Simulation summary

crystal	space group	case	theory	remark	specific surface energy [J/m²]
AlCu	P4/mmm	(101) surface, 10.7 Å film	PW91	doubtful: it includes the strain energy of another functional's geometry	0.53
rhombohedral perovskite LaAlO3	-	(11-20)-oriented surface, 10.8 Å film	PBE	-	1.18